hydroxylated monoclinic ZrO2(-111) surface (4.5 bridging OH/nm²), C atom (in C3H9NOZr; bonded to 2 H, N and C) of the adsorbed product of the step (O)2Zr(NEtMe)2* + H2O → (O)2Zr(NEtMe)(OH)* + HNEtMe (earlier: Zr(NEtMe)4 binds at O-H and loses NEtMe as HNEtMe, then the grafted group loses NEtMe as HNEtMe to another O-H), surface concentration Γ = 0.75 nm⁻² by HSE06 ΔSCF on r2SCAN+rVV10 geometries (remark: its lab check passed, but had no case like this; the product may have lower forms) -> E_B(C 1s) (adsorbate-free surface E_vac = 0, calibrated to one experimental line) 290.33 eV
hydroxylated monoclinic HfO2(-111), with 2.3 terminal OH and 2.3 bridging OH per nm², C atom (in C7H11NZr; bonded to H, 2 C and Zr; one of 5 alike) of the adsorbed product of the step O-H* + O-Zr(C5H5)(NMe2)2* → (O)2Zr(C5H5)(NMe2)* + HNMe2 (earlier: ZrCp(NMe2)3 binds at O-H and loses NMe2 as HNMe2), coverage 0.76 per nm² by r2SCAN ΔSCF on r2SCAN+rVV10 geometries (remark: its lab check passed, but had no case like this; the product may have lower forms) -> E_B(C 1s) (adsorbate-free surface E_vac = 0, calibrated to one experimental line) 289.38 eV
bare, unpassivated amorphous Al2O3, C atom (bonded to 3 H and Ga; one of 2 alike) of intact adsorbed GaMe3, surface concentration Γ = 0.90 nm⁻² by PBEsol ΔSCF on r2SCAN+rVV10 geometries (remark: its lab check passed, but had no case like this; one small patch, and a learned potential made the glass; partly dissociated, with a bond stretched by over 18%; at best metastable, as a reacted form is lower) -> E_B(C 1s) (adsorbate-free surface E_vac = 0, calibrated to one experimental line) 289.73 eV